{"compound": "SrTa3O6", "space_group": "R3m", "system": "neutral Sr vacancy, simulation box of 50 atoms", "method": "rMS-RPBEl", "electronic density of states near the Fermi level (within about 0.4 eV) [states/eV per atom]": 0.394}